Crystal  Space group  Functional  E_f [eV/atom]
triclinic C7H5Cl2NO2  P-1, triclinic  HSE06+D3(BJ)  -0.21